Computed values

With SevenNet-l3i5 (machine-learned potential), we obtain for a neutral O interstitial in Mg14NbGa (space group P-6m2) (32-atom cell, from the pure elements) a formation energy E_f of -4.58 eV.
Calculations on the Sb_Sn defect (next to 2 Ge, 1 Si and 1 Sn) in monoclinic Sn₃Ge₄Si₅ (space group Cm, monoclinic) (1 in 6) with PBEsol (remark: doubtful: it relaxed to a cell whose proportions differ from the given one's by over 8%) yield a density of states within about 0.4 eV of the Fermi energy of 0.218 states/eV per atom.